When NaLi₃Nb₄O₁₂ (space group R3) is calculated with rSCAN (remark: doubtful: it includes the strain energy of another functional's geometry), the mixing energy relative to LiNbO₃ and NaNbO₃ in the R3c structure is 14.18 meV atom⁻¹.